Calculated properties

Formula, Symmetry, Functional, Electron effective mass [m0]
Y2Se2Te, Immm, WC, 0.38